Simulation summary

According to PBEsol on HSE06 geometries, B_Si-Kᵢ in alpha-quartz SiO₂ (charge +1, spin 1/2, about C1 symmetry, nucleus: O with 1 Si at 1.65 Å and 1 K at 2.44 Å, with the most spin) has an isotropic ¹⁷O hyperfine coupling a of -21.7 MHz, an axial ¹⁷O hyperfine coupling b (A∥ = a + 2b) of -113 MHz, a quadrupole coupling eQVzz/h of ¹⁷O of -12.9 MHz and a net spin on the atom (in its Voronoi cell) of 0.774 electrons.
According to HSE06 hybrid DFT, Ba_Hf-W_Hf in m-HfO₂ (charge -2, spin 1, about C1 symmetry, nucleus: O with 2 Hf at 2.05 to 2.07 Å and 1 W at 2.08 Å, 2.08 Å from the atom with the most spin) has an isotropic ¹⁷O hyperfine coupling a of 2.78 MHz, an axial ¹⁷O hyperfine coupling b (A∥ = a + 2b) of 2.24 MHz, a quadrupole coupling eQVzz/h of ¹⁷O of -3.19 MHz, a field-gradient asymmetry η of 0.56, a net spin on the atom (in its Voronoi cell) of 0.070 electrons and a net s spin on the atom (in its PAW sphere) of -0.001 electrons.
According to PBEsol on HSE06 geometries, a Ni_Zr center in monoclinic ZrO₂ (charge -2, spin 1, about C1 symmetry, nucleus: O with 3 Zr at 2.11 to 2.22 Å and 1 Ni at 2.31 Å, 2.31 Å from the atom with the most spin) has an isotropic ¹⁷O hyperfine coupling a of -12.1 MHz, an axial ¹⁷O hyperfine coupling b (A∥ = a + 2b) of -3.29 MHz, a quadrupole coupling eQVzz/h of ¹⁷O of -0.85 MHz and a net spin on the atom (in its Voronoi cell) of 0.035 electrons.
At the PBEsol on HSE06 geometries level, a Pt_Hf center in HfZrO₄ in Pc, monoclinic (polar orthorhombic phase, Hf and Zr in alternate (001) planes, charge -3, spin 1/2, about C1 symmetry, nucleus: O with 2 Zr at 2.05 to 2.19 Å and 1 Hf at 2.15 Å, 2.64 Å from the atom with the most spin) (remark: this charge is never the stable one) shows an isotropic ¹⁷O hyperfine coupling a of -32.1 MHz, an axial ¹⁷O hyperfine coupling b (A∥ = a + 2b) of -15.2 MHz and a net spin on the atom (in its Voronoi cell) of 0.108 electrons.